Computed values

trigonal NaAgCl2 (#164), -2.25% biaxial strain in the (0001) plane, other dimensions held by PBE -> computed lowest direct bandgap 1.683 eV